Computed values

Compound & Symmetry & Case & Method & Remark & Result \\
\hline
trigonal BeCd$_3$S$_2$Se$_2$ & P3m1 & -0.5% biaxial strain in the (11-20) plane & PBEsol & - & hole effective mass (harmonic mean over directions) 0.348 m_0; elastic strain energy 0.410 meV/atom; mean in-plane stress (negative in compression) -0.458 GPa \\
rhombohedral ordered InSe$_{0.5}$S$_{0.5}$ & R3m & - & LDA & doubtful: the gap is so narrow that the bands may be inverted & hole effective mass (harmonic mean over directions) 0.106 m_0 \\
orthorhombic BaSrZr$_2$O$_6$ & Pmm2 & - & PBEsol & doubtful & hole effective mass (harmonic mean over directions) 1.410 m_0 \\
monoclinic In$_2$GeSiO$_7$ & Cm & - & PBEsol & doubtful & hole effective mass (harmonic mean over directions) 2.314 m_0 \\
monoclinic MoSeTe & Pm & +1.6% biaxial strain in the (001) plane & PBE+D2 & - & hole effective mass (harmonic mean over directions) 1.218 m_0 \\
Li3GaAs2Mo2O14 & P-1 & - & r2SCAN & doubtful & hole effective mass (harmonic mean over directions) 4.055 m_0 \\
rhombohedral Cd$_2$Zn$_3$S$_4$Se & R3m & at 1 GPa & r²SCAN+rVV10 & - & hole effective mass (harmonic mean over directions) 0.365 m_0 \\
orthorhombic ordered InCl$_{0.5}$I$_{0.5}$ & Amm2 & -0.75% uniaxial strain along [010] & LDA & - & hole effective mass (harmonic mean over directions) 0.218 m_0; elastic strain energy 0.085 meV/atom; uniaxial stress σ (positive in tension) -0.119 GPa \\
tetragonal Hf$_2$ZrSiO$_8$ & I$\bar{4}$m2 & - & PBEsol & - & hole effective mass (harmonic mean over directions) 2.743 m_0 \\
monoclinic Cd$_6$S$_3$Se$_2$Te & Cm & -1% uniaxial strain along [100] & LDA & doubtful: the gap is so narrow that the bands may be inverted & hole effective mass (harmonic mean over directions) 0.162 m_0 \\
orthorhombic LiBiTi$_2$O$_6$ & Pmm2 & - & rSCAN & doubtful & hole effective mass (harmonic mean over directions) 2.330 m_0 \\
hexagonal MgCd$_2$S$_3$ & P6$_3$mc & +1% biaxial strain in the (10-10) plane & PBE & - & hole effective mass (harmonic mean over directions) 0.469 m_0; elastic strain energy 1.029 meV/atom; mean in-plane stress (negative in compression) 0.772 GPa \\
NiAs-type MgTe & P63/mmc & +2% biaxial strain in the (10-10) plane, other dimensions held & BLYP & doubtful & hole effective mass (harmonic mean over directions) 0.266 m_0 \\
trigonal ordered Mg$_{0.25}$Zn$_{0.75}$O & P3m1 & +3% biaxial strain in the (0001) plane, other dimensions held & PBE & - & hole effective mass (harmonic mean over directions) 0.781 m_0; elastic strain energy 18.56 meV/atom; mean in-plane stress (negative in compression) 7.743 GPa \\
trigonal Hf$_2$GeO$_6$ & P$\bar{3}$m1 & - & TPSS & - & hole effective mass (harmonic mean over directions) 0.987 m_0 \\
TlSe-type KInS2 & I4/mcm & - & PBEsol & - & hole effective mass (harmonic mean over directions) 0.978 m_0; polycrystalline shear modulus in the Voigt-Reuss-Hill approximation 15.34 GPa; Young's modulus (Voigt–Reuss–Hill average) 38.53 GPa; C11 47.86 GPa; C12 10.88 GPa \\
monoclinic TaSbO$_5$ & Pm & +1.6% biaxial strain in the (100) plane, other dimensions held & LDA & doubtful & hole effective mass (harmonic mean over directions) 1.880 m_0 \\
tetragonal GeZrSi$_2$O$_8$ & I$\bar{4}$m2 & - & PBEsol & - & hole effective mass (harmonic mean over directions) 1.988 m_0 \\
monoclinic ordered Sn$_{0.25}$Si$_{0.75}$O$_2$ & C2 & -1% biaxial strain in the (001) plane & PBE & doubtful & hole effective mass (harmonic mean over directions) 4.375 m_0 \\
rhombohedral AgCu$_3$O$_2$ & R$\bar{3}$m & - & AM05 & - & hole effective mass (harmonic mean over directions) 0.526 m_0; polycrystalline shear modulus in the Voigt-Reuss-Hill approximation 8.32 GPa; Young's modulus (Voigt–Reuss–Hill average) 24.23 GPa; C11 110.9 GPa; C12 72.34 GPa \\
K2TaNbO6 & R3m & - & LDA & doubtful & hole effective mass (harmonic mean over directions) 1.416 m_0 \\
cubic Lu$_2$Si$_2$O$_7$ (lutetium pyrosilicate) & Fd$\bar{3}$m & +0.5% uniaxial strain along [110] & MS2 & doubtful & hole effective mass (harmonic mean over directions) 1.329 m_0 \\
orthorhombic In$_2$TeO & Ima2 & - & r2SCAN & - & hole effective mass (harmonic mean over directions) 0.305 m_0 \\
rhombohedral LuBiAl$_2$O$_6$ & R3 & - & PBE & - & hole effective mass (harmonic mean over directions) 1.610 m_0 \\